{"formula": "Mo7Cu", "sg": "P4/mmm", "xc": "EAM (force field)", "mean atomic volume [A^3/atom]": 15.4}
{"formula": "Pb3SnRh2", "sg": "No. 224", "xc": "PBEsol", "bulk modulus K [GPa]": 92}
{"formula": "MgNaRbO2", "sg": "No. 15", "case": "P = 5 GPa", "xc": "LDA", "mean atomic volume [A^3/atom]": 14.2}
{"formula": "CuRuZrSc", "sg": "No. 99", "xc": "vdW-DF3-opt2", "remark": "doubtful", "Fermi velocity averaged over the Fermi surface [10⁵ m/s]": 3.655}
{"formula": "AuLaN", "sg": "No. 129", "xc": "PBEsol", "D(E) averaged from about 0.2 eV below to about 0.2 eV above EF [states/eV per atom]": 0.332, "GH [GPa]": 57.53, "Young's modulus E in the Hill approximation [GPa]": 149.8, "elastic constant C11 [GPa]": 191.5, "elastic constant C12 [GPa]": 101.0, "elastic constant C13 [GPa]": 82.90}
{"formula": "rock-salt PbSe", "case": "shear strain of +5.4% between the [001] and [110] directions", "xc": "optB88-vdW", "total energy per atom referenced to zero strain [meV/atom]": 4.528, "shear stress [GPa]": 0.901}
{"formula": "GaPd2Mg", "sg": "No. 63", "xc": "LDA (VWN)", "D(E) averaged from about 0.2 eV below to about 0.2 eV above EF [states/eV per atom]": 0.391}
{"formula": "ScIn2AlN4", "sg": "P2/m", "xc": "PBEsol", "average electron effective mass [m₀]": 0.16}
{"formula": "Ca2Zn2In", "sg": "Immm", "xc": "PBEsol", "remark": "without LO-TO splitting", "highest optical phonon frequency at Γ [cm^-1]": 196}
{"formula": "PtTiY", "sg": "No. 129", "xc": "PET-OMat-S (machine-learned potential)", "enthalpy of formation [eV atom⁻¹]": -0.84}
{"formula": "SnLa4Se3", "sg": "No. 139", "xc": "optB88-vdW", "D(E) averaged from about 0.2 eV below to about 0.2 eV above EF [states/eV per atom]": 0.492}
{"formula": "AuZr", "sg": "No. 129", "xc": "rev-vdW-DF2", "D(E) averaged from about 0.4 eV below to about 0.4 eV above EF [states/eV per atom]": 0.548}
{"formula": "Sr2Mg3O5", "sg": "Immm", "case": "+0.8% uniaxial strain along [001]", "xc": "r²SCAN", "mean atomic volume [A^3/atom]": 13.0}
{"formula": "La4N3", "sg": "No. 221", "xc": "PET-MAD-S 1.6 (machine-learned potential)", "GH [GPa]": 55.59, "Young's modulus E in the Hill approximation [GPa]": 139.9, "elastic constant C11 [GPa]": 184.7, "elastic constant C12 [GPa]": 52.57, "elastic constant C44 [GPa]": 49.52, "Voigt-Reuss-Hill Poisson ratio ν_VRH": 0.259}
{"formula": "HfPb2GeO8", "sg": "Cmm2", "xc": "TPSSh", "calculated min. direct gap [eV]": 1.248}
{"formula": "PbCaF6", "sg": "No. 225", "case": "P = 8 GPa", "xc": "r²SCAN", "calculated VBM–CBM gap [eV]": 5.20}
{"formula": "Mg2Ba2O2SeTe", "sg": "No. 156", "xc": "r²SCAN", "mean atomic volume [A^3/atom]": 25.8}
{"formula": "NiIrMo2", "sg": "No. 47", "xc": "HSE06", "D(E) averaged from about 0.4 eV below to about 0.4 eV above EF [states/eV per atom]": 0.509}
{"formula": "Bi2CuRuO6", "sg": "No. 146", "case": "P = 2 GPa", "xc": "PBEsol+DMFT", "remark": "not the ground state", "highest long-lived on-site d-electron moment in the paramagnetic (PM) phase [Bohr magnetons]": 1.589, "maximum short-time (τ = 0) d-shell moment [Bohr magnetons]": 1.976}
{"formula": "NiAuBi2", "sg": "P-3m1", "xc": "PBEsol", "D(E) averaged from about 0.2 eV below to about 0.2 eV above EF [states/eV per atom]": 0.498, "Voigt-Reuss-Hill Poisson ratio ν_VRH": 0.371, "longitudinal wave velocity of the polycrystalline aggregate [km s⁻¹]": 3.210, "S-wave velocity of the polycrystalline material [km s⁻¹]": 1.455, "Debye temperature ΘD from the average sound velocity [K]": 174.5}
{"formula": "Cu2CaAs2", "sg": "No. 164", "xc": "PBEsol", "bulk modulus K [GPa]": 76}
{"formula": "AlPd2Mg6", "sg": "No. 164", "xc": "HISS", "calculated VBM–CBM gap [eV]": 0.00}
{"formula": "KIn2TaSe4", "sg": "I-42m", "xc": "LDA", "hole effective mass mh* harmonically averaged over directions [m₀]": 0.432}
{"formula": "MgHfZrZn", "sg": "P4mm", "xc": "PET-OMat-S (machine-learned potential)", "enthalpy of formation [eV atom⁻¹]": -0.11}